Calculations on SrN3Cl (space group P2_1/m, no. 11) with DFT-PBEsol yield a volume of 16.5 Å³/atom. With DFT-PBEsol, we obtain for the cadmium zinc selenide Cd6ZnSe7 (space group R3m, no. 160) a hole mass (harmonic mean over directions) of 0.152 m_e, a shear modulus (Hill average) of 16.38 GPa, a Young's modulus (Hill average) of 44.56 GPa, an elastic constant C11 of 78.43 GPa and an elastic constant C12 of 41.08 GPa. With DFT-r2SCAN, we obtain for the barium lutetium gold oxide Ba2LuAuO6 (space group Fm-3m, no. 225) a calculated smallest direct gap of 1.905 eV. Calculations on the calcium aluminum gallium selenide CaAlGaSe4 (space group Ama2, no. 40) with SOGGA11 yield a volume of 25.6 Å³/atom. Calculations on the Co-Pd-Al compound Co2PdAl3 (space group P-3m1, no. 164) with LDA (VWN) yield a density of states within about 0.4 eV of the Fermi level of 0.590 states/eV per atom, a spin polarisation near the Fermi level of 0.68 % and a largest spin moment on one atom of 0.357 μB. Calculations on Na2Ba2BiSb (space group P-4m2) with DFT-HSE06 yield a calculated smallest direct gap of 1.501 eV. With DFT-r2SCAN, we obtain for GdAgTe2 (space group P-421m) a mean electron effective mass of 0.47 m_e. Calculations on the hafnium gallium nitride Hf3GaN2 (space group Immm, no. 71) with DFT (LDA) yield a density of states within about 0.2 eV of the Fermi level of 0.294 states/eV per atom.